First-principles data

Task: estimate the optB88-vdW result for HfTaC2 (R-3m, No. 166).
Answer: density of electronic states g(E) within roughly 0.2 eV on either side of the Fermi level 0.289 states/eV per atom and Fermi-surface average of v_F 7.349 10⁵ m/s

Task: estimate the r²SCAN result for NbSi3C4 (P3m1, No. 156).
Answer: density 4.142 g/cm^3, avg. NN distance r_NN 1.926 Å, lattice parameter along the a axis 3.139 Å, lattice constant c 21.16 Å and mean distance d_avg of the 4 nearest atoms from the Nb site 2.067 Å

When Bi2Se3 (R-3m) is measured, the hole mass is 0.25 m_e (1e+19 carriers per cm³, density-of-states, p-type, approximate).
Q: What does RPBE give for orthorhombic Bi2Se3 (Pnma) (remark: doubtful)?
A: The directionally averaged hole effective mass (harmonic mean) is 0.752 mₑ.

Task: estimate the PET-OMat-S (machine-learned potential) result for Sr2SiCO6 (R32) (+1% biaxial strain in the (0001) plane).
Answer: lowest q = 0 optical phonon frequency ν_opt (minus sign if imaginary) 78.72 cm⁻¹

Q: What does PBE0@PBE give for a sheet of Al2InGaTeSe3 (-2% biaxial strain in its plane) (remark: doubtful)?
A: The CBM depth below vacuum is 3.30 eV.

Q: What does rev-vdW-DF2 give for GeBi2Sb2Te7 (P3m1) (-2.4% biaxial strain in the (0001) plane)?
A: The atomic volume is 31.8 Å^3/atom.

Task: estimate the rev-vdW-DF2 result for NbV2Si6 (C222, No. 21) (remark: doubtful: it includes the strain energy of another functional's geometry).
Answer: formation enthalpy -0.46 eV per atom

Task: estimate the PBE result for Si2GeC (P6_3mc, No. 186) (biaxial ε_∥ = +3%, (0001) plane).
Answer: atomic volume 16.4 Å^3/atom

Q: What does SevenNet-l3i5 (machine-learned potential) give for IrCoSi4 (R-3m, No. 166) (remark: without LO-TO splitting)?
A: The ω_max(Γ) is 368 cm⁻¹.

Task: estimate the revPBE result for Ga3ScO6 (R3, No. 146).
Answer: electron effective mass m* 0.30 mₑ

Q: What does PBEsol give for HfNb3N4 (Pmm2, No. 25) (biaxial ε_∥ = +1.5%, (010) plane)?
A: The atomic volume is 10.9 Å^3/atom.

Q: What does PET-OMat-S (machine-learned potential) give for MnFe2Ir4Ni5 (Pmmm, No. 47)?
A: The lowest q = 0 optical phonon frequency ν_opt (minus sign if imaginary) is 77.48 cm⁻¹.